Simulation summary

- HfO2 (No. 29), F atom occupying an O lattice site (F(O)), Wyckoff 4a site, coordinated by 3 Hf and 1 O, mean neighbour distance 2.21 Å: r²SCAN nearest-neighbour F–Hf distance, charge state 0 2.19 Å, Δr(F) from the lattice site, q = 0 0.05 Å, nearest-neighbour F–Hf distance, charge state -1 2.20 Å, Δr(F) from the lattice site, q = -1 0.08 Å